Relaxed structures from a DFT study of interstitial H near the interface of amorphous La2O3 on amorphous SiO2

They can include metastable forms and reference structures, such as a clean host or a free molecule. Learned potentials proposed many of the starting structures, and made any amorphous part.

A periodic cell (HLa36O124Si35, net moment 1 μB), relaxed in r2SCAN:
196
Lattice="11 0 0 0 11 0 0 0 26.0342" pbc="T T T"
O 4.587 5.756 0.027
Si 1.373 3.878 0.078
La 4.916 10.444 0.062
O 5.729 8.093 0.27
O 0.971 8.171 0.317
La 1.333 0.847 0.46
O 7.414 10.806 0.57
O 9.977 0.403 0.825
La 8.724 2.961 0.768
O 2.74 3.332 0.839
O 0.128 3.275 0.924
La 10.339 6.426 0.893
O 3.033 10.47 1.105
La 2.824 7.011 1.393
O 6.102 3.223 1.521
O 8.781 4.96 2.187
O 5.394 10.542 2.443
La 7.245 8.954 2.452
O 0.919 6.098 2.584
O 9.538 8.309 2.58
O 8.606 2.008 2.839
La 6.447 5.274 2.752
O 1.277 0.877 2.937
O 4.091 5.68 2.933
La 10.047 0.005 3.302
La 2.685 3.774 3.337
La 6.362 1.506 3.438
O 2.776 8.295 3.4
La 3.141 10.632 3.49
O 6.417 7.433 3.993
O 4.04 2.126 4.063
La 9.588 3.875 4.231
La 0.183 7.543 4.221
O 7.905 10.25 4.352
O 6.93 3.96 4.517
O 0.942 3.62 4.879
La 4.038 7.096 4.945
O 0.334 9.788 4.995
O 10.057 1.604 5.055
O 3.539 4.859 5.592
O 9.969 5.801 5.616
O 6.249 1.32 5.818
La 1.164 1.466 5.87
La 7.476 8.503 6.045
O 1.813 7.324 6.071
O 2.957 10.732 6.133
La 5.306 3.462 6.187
La 8.441 1.005 6.526
La 1.387 5.09 6.76
O 5.326 8.184 6.773
La 1.354 9.342 7.102
O 8.702 3.123 7.546
O 7.363 10.263 7.634
La 4.949 10.627 7.572
O 10.669 0.148 7.735
O 1.427 2.791 7.759
La 8.768 5.616 7.783
O 8.937 7.943 7.817
O 6.205 4.953 8.006
O 4.955 2.01 8.271
O 10.875 5.253 8.608
O 3.113 9.19 8.648
O 2.872 5.419 8.818
La 4.689 6.902 8.973
La 6.95 2.994 9.248
La 9.33 9.836 9.197
La 10.507 2.821 9.285
La 3.122 2.975 9.389
O 5.038 9.321 9.74
O 8.718 1.341 9.965
O 8.541 4.527 10.114
La 1.164 6.071 10.441
O 0.252 8.809 10.491
O 1.133 3.711 10.691
O 2.484 1.171 10.805
O 6.084 6.679 11.02
La 2.651 9.802 10.97
O 3.167 7.31 11.11
O 8.422 9.807 11.423
O 6.403 2.445 11.528
O 4.031 3.779 11.562
La 6.304 8.878 11.719
La 7.955 5.415 12.091
La 8.357 1.156 12.207
Si 5.282 3.181 12.427
O 4.774 10.555 12.422
O 10.659 6.332 12.54
O 10.675 1.714 12.618
La 1.924 2.54 12.585
La 10.308 8.82 12.695
La 4.18 6.142 12.797
O 1.893 5.059 13.096
O 1.488 9.8 13.088
O 8.612 3.466 13.225
O 5.899 4.485 13.154
O 4.566 2.058 13.418
O 8.217 7.6 13.377
Si 0.541 5.669 13.74
Si 4.738 0.444 13.758
O 5.727 7.706 13.851
O 9.692 10.755 13.944
Si 10.659 1.025 14.13
O 6.199 0.323 14.536
O 1.21 0.861 14.521
O 10.661 4.56 14.536
Si 9.366 3.57 14.637
Si 7.156 7.746 14.603
Si 2.07 10.211 14.59
O 3.505 0.053 14.689
O 0.97 6.827 14.837
O 2.91 8.623 14.768
O 9.903 2.119 15.109
O 3.546 6.154 15.326
O 7.399 9.153 15.39
Si 2.362 7.343 15.518
O 8.31 4.133 15.738
O 7.388 6.599 15.729
H 1.263 9.926 15.805
Si 6.755 10.544 15.866
O 5.69 4.685 16.216
Si 7.255 5.148 16.408
O 7.86 0.437 16.641
Si 4.264 5.34 16.567
O 5.527 10.293 16.892
O 3.156 4.243 16.979
O 2.191 7.483 17.136
O 0.969 2.901 17.711
O 4.493 6.415 17.76
Si 8.313 1.168 18
O 7.621 5.185 18.002
O 9.918 1.351 18.084
O 7.585 2.605 18.177
Si 2.401 3.477 18.173
Si 3.353 7.461 18.272
Si 5.241 9.893 18.425
O 3.975 8.915 18.496
O 3.391 2.281 18.598
Si 10.772 2.555 18.747
O 9.776 3.827 18.949
Si 8.155 3.946 18.899
O 6.569 9.16 19.049
O 4.883 0.216 19.295
O 7.896 0.352 19.324
O 2.018 4.46 19.412
O 2.801 6.93 19.681
Si 3.789 1.281 19.794
Si 7.643 9.926 19.996
O 0.412 2.153 20.191
O 9.08 9.21 20.239
O 2.472 0.498 20.319
O 7.613 4.051 20.421
Si 2.549 5.549 20.473
O 4.4 2.216 20.979
Si 1.128 1.001 21.085
O 3.915 4.902 21.064
O 0.375 8.219 21.192
O 0.057 10.81 21.187
Si 10.289 9.407 21.322
O 6.881 10.156 21.4
O 1.532 5.939 21.686
Si 4.399 3.579 21.846
Si 7.453 3.804 22
Si 1.383 7.479 22.224
O 2.918 8.066 22.219
O 5.879 3.854 22.405
O 1.631 1.555 22.524
O 8.02 2.347 22.477
O 8.162 4.987 22.825
O 9.588 9.379 22.769
Si 6.345 10.07 22.887
O 4.793 9.663 23.08
O 3.469 3.378 23.164
Si 3.909 8.347 23.448
O 6.409 0.52 23.605
O 0.874 7.753 23.734
O 7.202 8.99 23.73
Si 2.462 2.208 23.756
O 4.931 7.162 23.835
Si 7.583 1.632 23.878
O 9.037 7.101 24.044
Si 8.784 8.676 23.951
Si 8.341 5.647 24.288
O 8.83 0.839 24.569
O 1.361 2.97 24.695
O 0.983 10.324 24.741
O 3.398 1.351 24.762
O 3.075 8.671 24.817
O 7.015 2.696 24.919
Si 1.367 8.808 24.934
O 6.906 5.942 25.026
O 9.251 4.856 25.312
Si 5.556 6.813 25.32
O 9.199 9.288 25.387
La 4.877 3.469 25.686
O 1.386 5.454 25.93
Si 8.852 10.814 25.88

A periodic cell (HLa36O124Si35, net moment 1 μB), relaxed in r2SCAN:
196
Lattice="11 0 0 0 11 0 0 0 26.0342" pbc="T T T"
Si 1.353 3.895 0.059
La 4.895 10.445 0.061
O 5.715 8.092 0.256
O 0.933 8.202 0.335
La 1.331 0.867 0.47
O 7.403 10.832 0.566
O 9.966 0.435 0.801
La 8.706 2.987 0.757
O 2.724 3.352 0.818
O 0.108 3.298 0.906
La 10.314 6.445 0.885
O 3.008 10.443 1.087
La 2.802 7.029 1.373
O 6.091 3.268 1.522
O 8.771 4.982 2.165
O 5.378 10.555 2.429
La 7.245 8.979 2.455
O 0.895 6.096 2.571
O 9.516 8.297 2.558
O 8.593 2.04 2.832
La 6.455 5.317 2.778
O 1.29 0.926 2.924
O 4.096 5.726 2.91
La 10.045 0.036 3.274
La 2.715 3.817 3.307
La 6.343 1.535 3.413
O 2.711 8.287 3.382
La 3.132 10.61 3.48
O 6.394 7.486 4.016
O 4.047 2.186 4.076
La 9.632 3.905 4.193
La 0.199 7.571 4.202
O 7.91 10.269 4.348
O 6.954 4.039 4.537
O 0.99 3.65 4.855
La 4.013 7.14 4.95
O 0.324 9.844 4.902
O 10.104 1.649 5.022
O 3.578 4.91 5.585
O 10.005 5.787 5.612
O 6.3 1.408 5.752
La 1.231 1.491 5.768
O 3.002 10.68 5.972
O 1.81 7.344 6.077
La 7.42 8.53 6.062
La 5.327 3.471 6.183
La 8.451 0.994 6.455
La 1.436 5.107 6.749
O 5.263 8.171 6.842
La 1.303 9.417 7.06
O 8.73 3.091 7.566
O 7.377 10.29 7.635
O 10.593 0.177 7.724
O 1.507 2.767 7.705
La 4.858 10.55 7.675
La 8.804 5.598 7.76
O 8.89 7.922 7.781
O 6.265 4.946 8.048
O 5.013 2.012 8.291
O 10.912 5.217 8.591
O 2.798 9.919 8.654
O 2.904 5.393 8.835
La 4.837 6.792 9.024
La 10.567 2.773 9.163
La 9.304 9.811 9.16
La 7.012 2.956 9.262
La 3.165 2.942 9.375
O 5.187 9.126 9.78
O 8.86 1.347 10.035
O 8.569 4.527 10.125
La 1.168 6.069 10.43
O 0.142 8.569 10.506
O 1.135 3.666 10.719
O 2.622 1.214 10.907
La 2.84 9.807 10.877
O 6.135 6.569 11.099
O 3.197 7.274 11.107
O 8.503 9.814 11.415
O 4.162 3.812 11.524
O 6.521 2.418 11.576
La 6.367 8.852 11.671
La 8.038 5.347 12.12
La 8.507 1.135 12.235
Si 5.378 3.184 12.418
O 4.836 10.545 12.415
La 1.985 2.586 12.569
O 10.649 6.25 12.635
La 10.291 8.748 12.647
La 4.246 6.104 12.772
O 0.004 1.432 13
O 1.569 9.69 13.074
O 8.844 3.359 13.242
O 5.996 4.452 13.202
O 1.943 5.067 13.181
O 4.607 2.088 13.391
O 8.183 7.603 13.352
Si 4.744 0.48 13.702
Si 0.568 5.625 13.82
O 5.676 7.71 13.884
O 9.498 10.678 14.033
Si 10.602 0.773 14.439
O 3.353 0.196 14.494
Si 2.065 10.193 14.511
O 6.119 0.326 14.595
Si 7.129 7.74 14.586
Si 9.463 3.486 14.717
O 10.756 4.494 14.674
O 0.95 6.84 14.896
O 0.879 0.086 15.214
O 9.962 2.04 15.294
H 1.811 2.596 15.322
O 3.524 6.346 15.411
O 2.526 8.891 15.379
O 7.353 9.13 15.409
O 8.292 4.084 15.691
O 7.422 6.57 15.679
Si 2.228 7.355 15.739
Si 6.712 10.518 15.884
O 5.651 4.747 16.183
Si 7.249 5.127 16.357
Si 4.245 5.415 16.592
O 7.818 0.398 16.68
O 5.457 10.259 16.879
O 3.119 4.31 16.969
O 2.085 7.309 17.357
O 0.973 2.895 17.738
O 4.493 6.417 17.842
Si 8.287 1.152 18.024
O 7.607 5.166 17.954
O 9.897 1.334 18.119
O 7.569 2.596 18.166
Si 2.383 3.543 18.189
Si 3.339 7.428 18.396
Si 5.186 9.886 18.42
O 3.91 8.916 18.501
O 3.406 2.384 18.642
Si 10.755 2.551 18.759
O 9.761 3.829 18.918
Si 8.139 3.944 18.875
O 6.522 9.167 19.038
O 4.835 0.232 19.252
O 7.854 0.358 19.354
O 1.96 4.549 19.396
Si 3.767 1.305 19.789
O 2.883 6.945 19.843
Si 7.595 9.921 20.002
O 0.377 2.175 20.217
O 9.039 9.211 20.235
O 2.431 0.528 20.267
O 7.603 4.062 20.396
Si 2.52 5.54 20.543
O 4.404 2.158 21.015
Si 1.104 1.004 21.083
O 3.858 4.82 21.086
O 0.322 8.206 21.207
O 0.04 10.803 21.166
Si 10.249 9.411 21.32
O 6.815 10.128 21.395
O 1.498 5.94 21.745
Si 4.397 3.528 21.872
Si 7.451 3.816 21.98
O 2.855 8.11 22.246
Si 1.334 7.491 22.258
O 5.878 3.854 22.386
O 1.636 1.538 22.517
O 8.022 2.363 22.459
O 8.152 5.007 22.796
O 9.539 9.411 22.761
Si 6.297 10.095 22.892
O 4.744 9.699 23.101
O 3.488 3.334 23.199
Si 3.865 8.375 23.46
O 6.378 0.561 23.569
O 7.162 9.034 23.75
Si 2.449 2.18 23.771
O 4.904 7.195 23.812
O 0.816 7.774 23.76
Si 7.569 1.652 23.859
Si 8.744 8.704 23.95
O 8.982 7.128 24.02
Si 8.309 5.664 24.265
O 8.805 0.843 24.544
O 1.345 2.968 24.683
O 0.959 10.348 24.737
O 3.369 1.319 24.785
O 3.037 8.669 24.837
O 7.006 2.717 24.901
O 6.861 5.935 24.986
Si 1.329 8.832 24.951
O 9.223 4.882 25.291
Si 5.525 6.823 25.296
O 9.18 9.306 25.383
La 4.872 3.494 25.689
O 1.365 5.471 25.902
Si 8.837 10.837 25.869
O 4.538 5.772 26.016

A periodic cell (HLa36O124Si35, charge -1), relaxed in r2SCAN:
196
Lattice="11 0 0 0 11 0 0 0 26.0342" pbc="T T T"
O 4.549 5.745 0.01
Si 1.365 3.885 0.087
La 4.895 10.42 0.098
O 5.724 8.061 0.29
O 0.951 8.172 0.334
La 1.326 0.85 0.468
O 7.405 10.813 0.589
O 9.966 0.432 0.817
La 8.711 2.97 0.791
O 2.728 3.332 0.847
O 0.118 3.281 0.922
La 10.317 6.42 0.918
O 2.999 10.439 1.088
La 2.808 7.002 1.406
O 6.111 3.24 1.526
O 8.772 4.953 2.196
O 5.361 10.529 2.434
La 7.234 8.946 2.476
O 0.903 6.072 2.597
O 9.499 8.234 2.55
La 6.438 5.299 2.78
O 1.263 0.9 2.902
O 8.588 2.02 2.851
O 4.078 5.681 2.93
La 10.03 0.025 3.306
La 6.335 1.506 3.424
La 2.656 3.777 3.353
O 2.731 8.277 3.396
La 3.094 10.618 3.517
O 4.051 2.164 4.048
O 6.369 7.458 4.026
La 0.157 7.526 4.224
La 9.57 3.865 4.263
O 7.878 10.236 4.343
O 6.938 4.031 4.533
O 0.937 3.591 4.915
O 0.29 9.794 4.903
La 3.987 7.108 4.966
O 10.042 1.598 5.057
O 3.522 4.863 5.579
O 9.987 5.785 5.618
O 6.297 1.423 5.744
La 1.14 1.45 5.92
O 2.922 10.694 5.984
O 1.79 7.301 6.076
La 7.377 8.546 6.083
La 5.292 3.468 6.177
La 8.41 1.022 6.538
La 1.403 5.069 6.788
O 5.202 8.191 6.845
La 1.229 9.344 7.069
O 8.724 3.152 7.528
O 7.309 10.275 7.633
O 10.581 0.187 7.706
O 8.93 7.969 7.748
La 4.793 10.54 7.734
O 1.416 2.766 7.806
La 8.79 5.63 7.766
O 6.247 5 7.992
O 4.957 2.039 8.263
O 10.891 5.262 8.616
O 2.714 9.886 8.629
O 2.886 5.364 8.828
La 4.769 6.821 9.027
La 6.945 3.027 9.227
La 9.282 9.844 9.165
La 10.47 2.83 9.315
La 3.118 2.932 9.433
O 5.12 9.18 9.786
O 8.642 1.348 9.954
O 8.593 4.534 10.092
O 0.222 8.771 10.438
La 1.16 6.025 10.461
O 1.132 3.671 10.71
La 2.496 9.754 10.845
O 2.632 1.183 10.964
O 6.08 6.575 11.029
O 3.116 7.332 11.03
O 8.463 9.775 11.375
O 6.485 2.791 11.54
O 4.026 3.901 11.591
La 6.33 8.882 11.639
La 7.923 5.356 12.089
La 8.246 1.131 12.197
O 5.89 0.062 12.497
Si 5.296 3.373 12.461
O 10.681 1.705 12.583
La 1.96 2.546 12.633
O 10.65 6.331 12.584
La 10.229 8.789 12.672
La 4.136 6.249 12.803
O 1.898 5.1 13.111
O 1.364 9.685 13.064
O 8.599 3.424 13.265
O 5.853 4.647 13.277
O 8.177 7.564 13.41
O 4.648 2.217 13.456
Si 5.02 0.636 13.712
Si 0.542 5.673 13.774
O 5.669 7.761 13.837
O 9.684 10.749 13.932
O 3.614 10.893 13.946
Si 10.68 1.002 14.074
O 1.258 0.808 14.431
Si 2.176 10.173 14.406
O 10.686 4.529 14.545
Si 7.088 7.773 14.595
O 2.936 8.519 14.598
Si 9.388 3.543 14.652
O 0.97 6.785 14.926
O 6.024 0.598 15.001
O 9.963 2.095 15.11
O 7.292 9.229 15.32
O 3.561 6.124 15.377
Si 2.396 7.333 15.503
O 8.341 4.17 15.743
O 7.305 6.644 15.765
H 1.788 10.088 15.834
Si 6.659 10.526 16.024
O 5.705 4.66 16.292
Si 7.265 5.168 16.414
Si 4.276 5.318 16.616
O 7.811 0.274 16.879
O 3.159 4.23 17.044
O 5.436 10.097 17.004
O 2.276 7.62 17.107
O 0.987 2.832 17.736
O 4.481 6.397 17.815
O 7.663 5.189 18.008
Si 8.305 1.137 18.13
O 9.913 1.31 18.135
O 7.599 2.593 18.21
Si 2.416 3.409 18.206
Si 3.34 7.443 18.319
O 3.417 2.202 18.58
Si 5.243 9.816 18.569
Si 10.781 2.515 18.773
O 4.001 8.827 18.772
Si 8.182 3.946 18.904
O 9.804 3.805 18.953
O 6.633 9.163 19.126
O 4.914 0.182 19.384
O 7.923 0.412 19.519
O 2.022 4.323 19.496
O 2.645 6.837 19.632
Si 3.804 1.257 19.826
Si 7.681 9.937 20.088
O 0.399 2.11 20.224
O 9.118 9.211 20.273
O 2.484 0.483 20.352
O 7.65 4.061 20.429
Si 2.506 5.49 20.497
O 4.39 2.241 20.979
Si 1.141 0.981 21.125
O 3.914 4.931 21.082
O 0.373 8.18 21.228
O 0.094 10.775 21.261
Si 10.307 9.382 21.378
O 6.902 10.1 21.483
O 1.503 5.886 21.721
Si 4.402 3.6 21.855
Si 7.463 3.805 22.005
O 2.917 8.005 22.23
Si 1.377 7.43 22.257
O 5.887 3.872 22.39
O 1.649 1.562 22.544
O 8.005 2.34 22.481
O 8.17 4.985 22.836
O 9.569 9.351 22.803
Si 6.322 10.064 22.95
O 4.769 9.647 23.094
O 3.478 3.391 23.173
Si 3.902 8.318 23.461
O 6.366 0.536 23.619
Si 2.472 2.223 23.776
O 4.948 7.154 23.837
O 0.867 7.722 23.759
O 7.182 9.012 23.824
Si 7.563 1.63 23.886
Si 8.766 8.675 24.003
O 9 7.099 24.082
Si 8.327 5.632 24.309
O 8.801 0.81 24.556
O 1.362 2.986 24.696
O 0.987 10.308 24.728
O 3.405 1.365 24.778
O 3.065 8.632 24.827
O 7.014 2.705 24.92
O 6.885 5.902 25.042
Si 1.358 8.793 24.951
O 9.249 4.845 25.319
Si 5.543 6.791 25.333
O 9.206 9.29 25.426
La 4.873 3.463 25.72
O 1.379 5.46 25.934
Si 8.838 10.821 25.894

A periodic cell (HLa36O124Si35, charge -1), relaxed in r2SCAN:
196
Lattice="11 0 0 0 11 0 0 0 26.0342" pbc="T T T"
La 4.851 10.42 0.033
Si 1.319 3.836 0.091
O 0.862 8.124 0.256
O 5.63 8.063 0.261
La 1.29 0.782 0.45
O 7.357 10.807 0.55
O 9.912 0.419 0.801
La 8.666 2.946 0.776
O 0.067 3.242 0.932
O 2.694 3.317 0.856
La 10.281 6.4 0.882
O 2.966 10.331 1.075
La 2.753 7.054 1.362
O 6.038 3.278 1.551
O 8.754 4.957 2.189
O 5.346 10.567 2.429
La 7.213 8.995 2.465
O 0.86 6.095 2.579
O 9.489 8.319 2.594
La 6.442 5.322 2.784
O 1.245 0.84 2.896
O 8.55 2.016 2.864
O 4.082 5.756 2.905
La 10.018 0.012 3.285
La 2.731 3.841 3.313
La 6.294 1.548 3.437
O 2.655 8.275 3.402
La 3.115 10.59 3.465
O 6.374 7.493 4.022
O 3.971 2.14 4.095
La 9.638 3.9 4.2
La 0.183 7.563 4.228
O 7.87 10.266 4.367
O 6.92 4.05 4.549
O 1.005 3.653 4.857
O 10.123 1.65 5.024
La 4.003 7.159 4.96
O 0.268 9.825 4.962
O 3.603 4.925 5.59
O 9.994 5.768 5.63
La 1.26 1.486 5.749
O 6.298 1.436 5.771
O 3.01 10.625 5.959
O 1.805 7.339 6.112
La 7.429 8.507 6.071
La 5.351 3.505 6.243
La 8.455 0.993 6.448
La 1.469 5.091 6.778
O 5.275 8.166 6.856
La 1.318 9.423 7.093
O 8.748 3.074 7.59
O 7.4 10.285 7.627
O 1.558 2.74 7.692
La 4.881 10.539 7.68
O 10.612 0.216 7.753
La 8.84 5.587 7.811
O 8.899 7.909 7.795
O 6.306 4.941 8.068
O 5.056 2.001 8.323
O 10.952 5.179 8.616
O 2.819 10.013 8.672
O 2.945 5.352 8.851
La 4.877 6.77 9.086
La 10.607 2.718 9.151
La 9.325 9.809 9.165
La 7.052 2.939 9.31
La 3.188 2.875 9.415
O 5.212 9.114 9.803
O 8.896 1.347 10.063
O 8.577 4.527 10.174
La 1.245 6.009 10.472
O 0.182 8.564 10.471
O 1.165 3.605 10.733
La 2.901 9.795 10.897
O 2.674 1.194 10.984
O 6.198 6.57 11.134
O 3.269 7.236 11.121
O 8.534 9.814 11.397
O 4.209 3.795 11.513
O 6.533 2.332 11.595
La 6.417 8.84 11.714
La 8.094 5.351 12.18
La 8.551 1.122 12.275
Si 5.407 3.144 12.415
O 4.877 10.512 12.461
La 2.012 2.582 12.634
La 10.35 8.742 12.623
O 10.665 6.231 12.652
La 4.319 6.078 12.845
O 0.068 1.387 13.043
O 1.993 5.101 13.084
O 1.613 9.659 13.05
O 6.051 4.407 13.182
O 8.873 3.327 13.287
O 8.244 7.689 13.325
O 4.604 2.076 13.395
Si 4.76 0.472 13.731
Si 0.629 5.598 13.801
O 5.788 7.621 13.965
O 9.529 10.64 14.024
O 3.355 0.181 14.494
Si 10.645 0.71 14.473
Si 2.109 10.125 14.505
O 6.128 0.363 14.632
O 10.903 4.37 14.588
Si 7.256 7.781 14.625
Si 9.559 3.441 14.741
O 0.999 6.778 14.901
O 0.9 10.969 15.227
O 10.002 1.977 15.317
O 2.628 8.792 15.286
O 3.546 6.202 15.439
O 7.376 9.193 15.424
O 8.477 4.139 15.741
O 7.783 6.663 15.685
Si 2.302 7.272 15.735
Si 6.694 10.551 15.939
O 5.885 5 16.109
H 2.166 3.769 16.404
Si 7.475 5.244 16.381
Si 4.516 5.617 16.711
O 7.769 0.436 16.767
O 5.406 10.26 16.873
O 2.149 7.328 17.34
O 4.763 6.981 17.579
O 3.786 4.625 17.684
O 0.909 2.734 17.886
Si 2.377 3.608 17.889
O 7.741 5.26 17.989
Si 8.216 1.212 18.119
O 7.54 2.683 18.179
O 9.808 1.33 18.309
Si 3.433 7.557 18.337
Si 5.104 9.972 18.434
O 3.316 2.347 18.463
O 3.758 9.106 18.59
Si 10.733 2.545 18.914
Si 8.147 3.997 18.925
O 6.436 9.221 19.044
O 9.743 3.84 19.058
O 4.804 0.331 19.237
O 1.833 4.559 19.22
O 7.686 0.445 19.435
Si 3.65 1.377 19.669
O 3.077 6.872 19.726
Si 7.508 9.966 20.009
O 2.34 0.573 20.217
O 8.978 9.29 20.196
Si 2.472 5.5 20.337
O 0.258 2.208 20.428
O 7.521 4.121 20.415
O 4.275 2.18 20.952
Si 1.067 0.999 21.127
O 3.724 4.781 21.066
O 0.276 8.231 21.119
O 0 10.796 21.24
Si 10.192 9.417 21.29
O 6.76 10.078 21.431
O 1.446 5.977 21.534
Si 4.294 3.514 21.836
Si 7.351 3.827 21.982
Si 1.303 7.481 22.129
O 2.831 8.1 22.18
O 5.778 3.842 22.373
O 7.936 2.376 22.466
O 1.657 1.426 22.582
O 9.462 9.313 22.724
O 8.044 5.003 22.836
Si 6.242 10.077 22.917
O 4.689 9.685 23.142
O 3.456 3.291 23.223
Si 3.817 8.335 23.418
O 6.326 0.546 23.588
O 0.78 7.727 23.651
Si 2.444 2.129 23.799
O 4.877 7.172 23.785
O 7.104 9.025 23.795
Si 7.509 1.651 23.861
Si 8.686 8.672 23.955
O 8.901 7.097 24.106
Si 8.223 5.629 24.309
O 8.757 0.846 24.54
O 1.328 2.897 24.724
O 0.915 10.285 24.714
O 3.367 1.287 24.84
O 2.973 8.591 24.793
O 6.952 2.697 24.928
Si 1.271 8.757 24.872
O 6.777 5.884 25.049
O 9.149 4.836 25.319
Si 5.441 6.801 25.29
O 9.157 9.307 25.363
La 4.826 3.492 25.686
O 1.311 5.411 25.927
Si 8.792 10.825 25.853
O 4.419 5.765 25.982

A periodic cell (HLa36O124Si35, charge +1), relaxed in r2SCAN:
196
Lattice="11 0 0 0 11 0 0 0 26.0342" pbc="T T T"
Si 1.357 3.896 0.035
La 4.914 10.444 0.051
O 5.725 8.094 0.261
O 0.942 8.21 0.344
La 1.35 0.874 0.461
O 7.423 10.824 0.566
La 8.727 2.984 0.734
O 9.985 0.434 0.789
O 2.732 3.349 0.785
O 0.12 3.311 0.904
La 10.329 6.441 0.858
O 3.029 10.454 1.082
La 2.817 7.027 1.351
O 6.072 3.255 1.51
O 8.778 4.979 2.14
La 7.261 8.973 2.442
O 5.395 10.55 2.427
O 0.909 6.092 2.547
O 9.531 8.304 2.547
La 6.46 5.313 2.742
O 8.603 2.036 2.819
O 1.318 0.939 2.924
O 4.106 5.726 2.905
La 10.062 0.032 3.252
La 2.733 3.817 3.263
La 6.351 1.54 3.384
O 2.724 8.281 3.364
La 3.151 10.592 3.461
O 6.406 7.481 4.008
O 4.044 2.189 4.098
La 9.649 3.9 4.154
La 0.219 7.575 4.164
O 7.944 10.252 4.356
O 6.949 4.038 4.513
O 1.006 3.66 4.804
La 4.027 7.129 4.932
O 0.371 9.857 4.864
O 10.136 1.647 5.01
O 3.586 4.912 5.582
O 10.018 5.769 5.6
O 6.327 1.403 5.728
La 1.286 1.496 5.684
O 1.812 7.339 6.046
La 7.437 8.505 6.04
O 3.033 10.677 5.996
La 5.327 3.448 6.144
La 8.467 0.963 6.414
La 1.433 5.106 6.693
O 5.289 8.142 6.852
La 1.312 9.413 7.026
O 8.749 3.055 7.57
O 7.391 10.272 7.63
O 1.552 2.751 7.657
La 8.813 5.568 7.728
La 4.869 10.518 7.674
O 10.595 0.144 7.752
O 8.897 7.891 7.775
O 6.255 4.92 8.06
O 5.034 1.978 8.286
O 10.921 5.165 8.556
O 2.835 9.717 8.647
O 2.899 5.414 8.825
La 4.85 6.789 8.993
La 10.616 2.716 9.098
La 9.29 9.779 9.141
La 7.032 2.932 9.235
La 3.203 2.97 9.316
O 5.217 9.107 9.807
O 8.91 1.33 10.039
O 8.571 4.531 10.113
La 1.157 6.044 10.361
O 0.1 8.456 10.548
O 1.179 3.653 10.709
O 2.634 1.168 10.803
La 2.868 9.751 10.863
O 6.124 6.559 11.121
O 3.164 7.237 11.171
O 8.524 9.818 11.435
O 4.205 3.779 11.508
O 6.586 2.411 11.583
La 6.385 8.846 11.686
La 8.025 5.346 12.078
La 8.563 1.122 12.2
Si 5.42 3.159 12.409
O 4.825 10.509 12.424
La 2.052 2.495 12.492
La 10.292 8.719 12.655
La 4.28 6.077 12.772
O 10.652 6.121 12.757
O 0.022 1.491 13.064
O 1.552 9.736 13.075
O 6.03 4.421 13.209
O 8.94 3.427 13.277
O 4.644 2.058 13.37
O 1.981 4.914 13.364
O 8.206 7.578 13.359
Si 4.764 0.455 13.703
Si 0.655 5.615 13.88
O 5.697 7.685 13.895
O 9.534 10.665 14.026
O 3.362 0.213 14.494
Si 10.619 0.759 14.459
Si 2.07 10.22 14.511
O 6.141 0.294 14.588
Si 7.15 7.719 14.592
Si 9.355 3.398 14.791
O 10.791 4.448 14.941
O 0.972 6.799 14.976
O 0.902 0.115 15.244
O 9.928 1.999 15.348
O 3.55 6.387 15.432
O 2.517 8.906 15.367
O 7.384 9.107 15.415
O 7.445 6.539 15.683
O 8.243 4.039 15.755
H 0.277 4.238 15.763
Si 2.262 7.385 15.776
Si 6.722 10.489 15.887
O 5.623 4.747 16.2
Si 7.21 5.128 16.397
Si 4.228 5.432 16.615
O 7.806 0.385 16.697
O 5.451 10.219 16.854
O 3.073 4.341 16.952
O 2.098 7.341 17.383
O 0.892 3.035 17.672
O 4.484 6.412 17.878
Si 8.277 1.15 18.037
O 7.573 5.165 17.983
O 9.888 1.363 18.097
O 7.545 2.59 18.174
Si 2.344 3.575 18.183
Si 3.346 7.444 18.435
Si 5.192 9.9 18.412
O 3.92 8.928 18.529
O 3.311 2.361 18.598
Si 10.731 2.582 18.747
O 9.719 3.838 18.95
Si 8.094 3.935 18.906
O 6.532 9.19 19.026
O 4.841 0.273 19.196
O 7.882 0.363 19.378
O 1.959 4.567 19.406
Si 3.749 1.313 19.755
O 2.869 6.963 19.869
Si 7.601 9.92 20.011
O 0.432 2.179 20.151
O 9.035 9.194 20.239
O 2.447 0.501 20.267
O 7.543 4.049 20.412
Si 2.516 5.553 20.564
O 4.39 2.197 20.954
Si 1.11 0.995 21.055
O 3.868 4.848 21.087
O 0.021 10.818 21.119
O 0.336 8.219 21.212
Si 10.253 9.415 21.314
O 6.803 10.124 21.393
O 1.489 5.941 21.76
Si 4.382 3.536 21.86
Si 7.426 3.803 22
Si 1.334 7.496 22.271
O 2.86 8.099 22.262
O 5.855 3.828 22.42
O 1.614 1.534 22.494
O 8.016 2.353 22.457
O 8.135 5.002 22.793
O 9.552 9.429 22.758
Si 6.303 10.082 22.897
O 4.752 9.687 23.119
O 3.452 3.333 23.167
Si 3.873 8.361 23.474
O 6.384 0.547 23.578
Si 2.429 2.174 23.75
O 7.177 9.021 23.743
O 4.913 7.182 23.823
O 0.814 7.781 23.771
Si 7.577 1.637 23.86
Si 8.762 8.701 23.939
O 9.006 7.124 23.991
Si 8.326 5.667 24.254
O 8.818 0.832 24.537
O 1.327 2.958 24.668
O 0.977 10.353 24.737
O 3.362 1.321 24.757
O 7.021 2.706 24.902
O 3.044 8.657 24.851
O 6.893 5.949 24.998
Si 1.338 8.837 24.958
O 9.247 4.875 25.267
Si 5.547 6.821 25.303
O 9.196 9.295 25.377
La 4.878 3.486 25.654
O 1.38 5.472 25.875
Si 8.855 10.827 25.862
O 4.573 5.761 26.03
